DFT results

- tetragonal Al3 V1 (No. 139), off-stoichiometric, +0.2 at.% Al, Strukturbericht D0_22: RPBE + dilute-defect thermodynamics (remark: the same calculation in r2SCAN missed its lab check on diffusion in compounds; a lower path may exist) effective activation energy at 300 °C of diffusion by the V interstitial, formation plus migration (in the basal plane) 6.83 eV